{"formula": "solid Zn(C8H16NS2)2 (C8H16NS2 has SMILES CCCN(C(=S)[S-])C(C)CC)", "case": "molecular crystal, space group P21/c, 4 formula units per primitive cell, an ordered model of a disordered crystal", "xc": "rev-vdW-DF2", "mean Zn-S bond length [Å]": 2.359, "shortest intermolecular S-S contact [Å]": 3.20, "shortest intermolecular S-H contact [Å]": 2.69, "shortest intermolecular C-H contact [Å]": 2.73, "shortest intermolecular Zn-C contact [Å]": 3.87}